CH-covered Mo/Si-terminated tetragonal MoSi₂(110), periodic surface cell of 1.25 square nanometres by rev-vdW-DF2 (remark: the surface itself rearranges) -> electron work function at a surface coverage of 8.8 nm⁻² 3.92 eV, mean atoms-in-molecules (Bader) net charge per adsorbate at 8.8 per square nanometre -1.48 e
molybdenum (Mo) (Im3̄m), freestanding [111]-oriented nanowire, 0.47 nm in diameter,, 3 atoms per unit cell by r²SCAN (remark: this method missed its lab check on elements' work functions; the relaxation wasn't fully converged; magnetic here, unlike the bulk, perhaps spuriously) -> work function 4.07 eV
OH/RhSi(011) adlayer system with Si termination (MnP-type, b < a < c), periodic surface cell of 1.58 square nanometres by rev-vdW-DF2 -> electron work function at a surface coverage of 0.6 nm⁻² 4.88 eV, mean atoms-in-molecules (Bader) net charge per adsorbate at 0.6 per square nanometre -0.80 e, electron work function at a surface coverage of 2.5 nm⁻² 4.91 eV, mean atoms-in-molecules (Bader) net charge per adsorbate at 2.5 per square nanometre -0.80 e, electron work function at a surface coverage of 5.1 nm⁻² 4.93 eV, mean atoms-in-molecules (Bader) net charge per adsorbate at 5.1 per square nanometre -0.80 e
adlayer of acac on Ir(111), 1.03 nm² cell, acac: acetylacetonate by rev-vdW-DF2 -> electron work function at a surface coverage of 1.0 nm⁻² 4.63 eV, mean atoms-in-molecules (Bader) net charge per adsorbate at 1.0 per square nanometre -0.57 e, electron work function at a surface coverage of 1.9 nm⁻² 4.03 eV, mean atoms-in-molecules (Bader) net charge per adsorbate at 1.9 per square nanometre -0.63 e, electron work function at a surface coverage of 2.9 nm⁻² 3.33 eV, mean atoms-in-molecules (Bader) net charge per adsorbate at 2.9 per square nanometre -0.55 e
aluminum (Al) (Fm3̄m), freestanding [111]-oriented nanowire, 0.45 nm in diameter,, 7 atoms per unit cell by PBEsol on rescaled r2SCAN geometries (remark: this method missed its lab check on elements' work functions; may not be converged in k-points) -> work function 4.40 eV
coherent epitaxial Pt film on W(100), 2-ML overlayer by r2SCAN+rVV10 (remark: the slab's magnetism may be an artefact) -> work function 4.84 eV, minimum first-layer–substrate W distance 2.59 Å, Bader charge per atom in the first layer -0.63 e, size of the outermost atomic layer's Hirshfeld spin moment, per atom 0.00 μ_B, d-band center of the topmost atomic layer (E_F = 0) -2.17 eV
cobalt monosilicide (CoSi) (P2₁3), free-standing (100) nanofilm (thickness 1.31 nm), 24 layers of atoms, each face ending in cobalt and silicon, cut 0.87 Å above the Co/Si layer beneath by PBEsol on rescaled r2SCAN geometries (remark: this method missed its lab check on elements' work functions) -> work function 4.61 eV
an adlayer of NH on Cu(111), 0.9 nm² cell by rev-vdW-DF2 (remark: the surface itself rearranges) -> electron work function at a surface coverage of 6.7 nm⁻² 4.12 eV, mean atoms-in-molecules (Bader) net charge per adsorbate at 6.7 per square nanometre -0.78 e, electron work function at a surface coverage of 8.9 nm⁻² 3.92 eV, mean atoms-in-molecules (Bader) net charge per adsorbate at 8.9 per square nanometre -0.79 e
Ni-covered NiSi₂(111) surface with Si termination (atomic Ni adlayer), periodic surface cell of 1.15 square nanometres by rev-vdW-DF2 -> electron work function at a surface coverage of 0.9 nm⁻² 4.71 eV, mean atoms-in-molecules (Bader) net charge per adsorbate at 0.9 per square nanometre -0.28 e, electron work function at a surface coverage of 2.6 nm⁻² 4.60 eV, mean atoms-in-molecules (Bader) net charge per adsorbate at 2.6 per square nanometre -0.27 e
PtAl (P2₁3), free-standing (100) nanofilm (thickness 1.46 nm), 12 layers of atoms, each face ending in aluminum and platinum, cut 0.92 Å above the Al/Pt layer beneath by PBEsol on rescaled r2SCAN geometries (remark: this method missed its lab check on elements' work functions) -> work function 4.53 eV
an adlayer of SiH3 on Ni/Si-terminated NiSi(111), 1.16 nm² cell by rev-vdW-DF2 -> electron work function at a surface coverage of 6.9 nm⁻² 4.55 eV, mean atoms-in-molecules (Bader) net charge per adsorbate at 6.9 per square nanometre 0.00 e, electron work function at a surface coverage of 7.8 nm⁻² 4.84 eV, mean atoms-in-molecules (Bader) net charge per adsorbate at 7.8 per square nanometre -0.02 e, electron work function at a surface coverage of 8.6 nm⁻² 4.62 eV, mean atoms-in-molecules (Bader) net charge per adsorbate at 8.6 per square nanometre 0.00 e
one Al atom on free-standing graphene with a single C vacancy under 4% biaxial tensile strain, adatom binding site, substrate supercell of 71 atoms by r2SCAN+rVV10 -> adatom-side work function 4.63 eV
W (Im-3m), free-standing 0.46 nm thick (111) film, 5 atomic layers by r²SCAN (remark: this method missed its lab check on elements' work functions) -> work function 3.99 eV
single Na atom on free-standing monolayer 1H-TaS₂ with a single Ta vacancy, adatom binding site, substrate supercell of 47 atoms by rev-vdW-DF2 -> adatom-side work function 4.95 eV
an adlayer of atomic Cl on Si-terminated ZrSi2(021) (axes c < a < b), 0.92 nm² cell by rev-vdW-DF2 (remark: the surface itself rearranges; lies above a mixture of thinner and denser layers in rev-vdW-DF2) -> electron work function at a surface coverage of 7.6 nm⁻² 5.21 eV, mean atoms-in-molecules (Bader) net charge per adsorbate at 7.6 per square nanometre -0.70 e
an adlayer of atomic C on Si-terminated C49-TiSi2(021) (axes a < c < b), 1.36 nm² cell by rev-vdW-DF2 (remark: the surface itself rearranges) -> electron work function at a surface coverage of 9.6 nm⁻² 4.64 eV, mean atoms-in-molecules (Bader) net charge per adsorbate at 9.6 per square nanometre -2.30 e, electron work function at a surface coverage of 11.1 nm⁻² 4.69 eV, mean atoms-in-molecules (Bader) net charge per adsorbate at 11.1 per square nanometre -2.26 e